P1 Ru1 Ti1 in P31m, tellurium-on-phosphorus substitution (TeP) (next to 6 Ru and 3 Ti), 1 out of 9; r2SCAN+D3(BJ)-ATM; average DOS within approximately ±0.4 eV of the Fermi level 0.590 states/eV per atom
C5 Mo1 Ti1 Zr3 in Cm, neutral oxygen interstitial (O_i), 30-atom supercell, referenced to the pure elements; DFT (r2SCAN) (remark: doubtful: it includes the strain energy of another functional's geometry); defect formation energy 0.89 eV
Mn1 Mo1 Sc2 in P4mm, (1 1 0) slab, 6.4 Å thin film; hybrid DFT (HSE06) (remark: doubtful: it includes the strain energy of another functional's geometry); surface formation energy 1.71 J m-2
Ce1 Pd1 Sb2 in P4/nmm, neutral palladium on the antimony site (PdSb) (8-fold site), supercell of 32 atoms; hybrid DFT (HSE06) (remark: doubtful); average DOS within approximately ±0.4 eV of the Fermi level 0.718 states/eV per atom